Simulation summary

At the DFT-r2SCAN level, interstitial H at the Σ3 (112)[1-10] symmetric tilt grain boundary in diamond-cubic Si (charge +1, one solute atom per 1.45 nm²) (remark: not checked against measurements; no finite-size charge correction) shows a segregation energy at the most stable site, relative to an interstitial site in bulk Si (negative = favorable segregation) of -0.46 eV.